Simulation summary

Calculations on a surface Ru atom (bonded to 6 Al and 4 Ru, and to Cl of the adsorbate; 0.1 Å above the adsorbate-free surface's top heavy atom; one of 4 alike) beside intact adsorbed Si2Cl6 on pristine RuAl(110) (coverage 1.00 per nm²) with RPBE ΔSCF on r2SCAN+rVV10 geometries (remark: its lab check passed, but had no case like this; at best metastable, as a reacted form is lower) yield a ΔE_B(Ru 3d5/2) relative to the substrate line of 0.01 eV.